1. Ca2Fe3O8 (P-1): r2SCAN+U effective hole mass along a direction 3° from the a axis 1.9 m_e, m* of holes at 16° from the c-axis 24 m_e
2. Li2MnS2 (Ibam): r2SCAN effective hole mass along the crystallographic c axis 1.4 m_e, hole effective mass along the b axis 3.5 m_e, a-axis hole mass mh,a 22 m_e
3. CsHg(NO3)Cl2 (P6_3/mmc): r2SCAN mh (∥ ab) 42 m_e
4. PbBeSiO4 (Cm): r2SCAN hole effective mass along the b axis 0.75 m_e, effective mass of holes at 11° to the ab-plane normal 2.5 m_e, effective hole mass along a direction 11° from the a axis 11 m_e
5. Ag2SnTeS2 (Cmc2_1): r2SCAN+rVV10 effective hole mass along the crystallographic c axis 0.49 m_e, hole effective mass along the b axis 0.69 m_e, a-axis hole mass mh,a 2.0 m_e
6. LiBiPd2O4 (P4/nmm): r2SCAN mh (∥ ab) 1.1 m_e, effective hole mass along the crystallographic c axis 0.64 m_e
7. C10H13NO3 (P-1): r2SCAN+rVV10 effective hole mass along a direction 4° from the a axis 2.7 m_e, m* of holes at 16° from the c-axis 2.8 m_e, hole effective mass mh* at 3° from the b* axis 50 m_e
8. C13H9CoNO5 (Imma): r2SCAN+rVV10 a-axis hole mass mh,a 3.8 m_e